{"compound": "(100) orthorhombic WRuO4 surface", "space_group": "Cmmm", "system": "6.8 Å thick", "method": "PBE", "remark": "doubtful", "electronic density of states near the Fermi level (within about 0.2 eV) [states/eV per atom]": 0.754}
{"compound": "(010) monoclinic ordered Ga0.75Al0.25N surface", "space_group": "Cm", "system": "7.9 Å thick", "method": "LDA", "E_vac − E_VBM [eV]": 6.00}
{"compound": "hexagonal TiN", "space_group": "P63/mmc", "system": "substitutional Cl impurity at the N site (Cl_N), 1-in-18 replacement", "method": "PBEsol", "cell parameter a [Å]": 2.932, "unit-cell edge length c [Å]": 5.143, "mean dopant–neighbour distance over the 6 closest atoms [Å]": 2.286, "atomic volume change ΔΩ/Ω0 [%]": 3.038}
{"compound": "(010) orthorhombic Sr2CuO3 surface", "space_group": "Immm", "system": "7.8 Å thick", "method": "PBEsol", "E_vac − E_VBM [eV]": 3.60}
{"compound": "Mg3Zn2O5", "space_group": "C2/m", "system": "(100) surface, 12.9 Å film", "method": "HSE06+D4", "conduction band minimum below the vacuum level [eV]": 4.62}
{"compound": "(11-20) trigonal ordered Ga0.5Al0.5P surface", "space_group": "P3m1", "system": "7.8 Å thick", "method": "PBE", "mean nearest-neighbor separation [Å]": 2.339, "film thickness (nucleus to nucleus) [Å]": 6.190, "shortest interatomic distance [Å]": 2.314}
{"compound": "monoclinic Ta5NbN3", "space_group": "Cm", "system": "neutral Nb on the Ta site (Nb_Ta) (site 3 of 3), 27 atoms per supercell, pure elements as reference", "method": "PBE", "ΔEf [eV]": -0.06}
{"compound": "ordered GeSe0.5S0.5", "system": "two-dimensional crystal", "method": "HSE06", "conduction band minimum below the vacuum level [eV]": 2.98}
{"compound": "(001) rock-salt YbS surface", "space_group": "Fm-3m", "system": "17.0 Å thick", "method": "PBE+D3(BJ)", "remark": "4f levels left out", "conduction band minimum below the vacuum level [eV]": 3.08}
{"compound": "trigonal ordered W0.25Mo0.75N", "space_group": "P-3m1", "system": "substitutional P impurity at the N site (P_N) (next to 6 Mo), 1-in-16 replacement", "method": "PBEsol", "electronic density of states near the Fermi level (within about 0.4 eV) [states/eV per atom]": 0.414}
{"compound": "cubic Ru", "space_group": "Fm-3m", "system": "neutral native Ru interstitial (Ru_i), supercell of 36 atoms", "method": "PBEsol", "electronic density of states near the Fermi level (within about 0.4 eV) [states/eV per atom]": 0.969}
{"compound": "monoclinic ordered W0.75Mo0.25S0.5Se1.5", "space_group": "Pm", "system": "neutral Mo on the W site (Mo_W) (site 2 of 3), 24 atoms per supercell, pure elements as reference", "method": "LDA", "remark": "doubtful: it includes the strain energy of another functional's geometry", "ΔEf [eV]": -0.35}
{"compound": "WMo3Te8", "space_group": "P-6m2", "system": "neutral Te vacancy (site 4 of 4), 36-atom cell, from the pure elements", "method": "rev-vdW-DF2", "ΔEf [eV]": 2.78}
{"compound": "orthorhombic MgSn3O4", "space_group": "Pmm2", "system": "two-dimensional crystal, 1-layer", "method": "HSE06", "remark": "doubtful", "E_vac − E_VBM [eV]": 5.92}
{"compound": "D019 Ti3Ga", "system": "neutral Ga monovacancy (V_Ga), supercell of 24 atoms", "method": "PBEsol", "remark": "doubtful: the moment doesn't fit the electron count, so bands are partly filled on this k-mesh", "total magnetization of the cell [μB]": 0.700, "maximum atom-resolved spin moment [μB]": 0.034}
{"compound": "(10-10) trigonal Mn2NiO3 surface", "space_group": "P-3m1", "system": "8.0 Å thick", "method": "PBEsol", "remark": "doubtful", "E_surf [J/m²]": 0.70}